Simulation summary

Rb2CuAgZn2S4 (C2/m, no. 12) / r2SCANh (remark: doubtful: it includes the strain energy of another functional's geometry) / enthalpy of mixing ΔH_mix from the Cmme end members RbAgZnS2 and RbCuZnS2 -1.035 meV atom⁻¹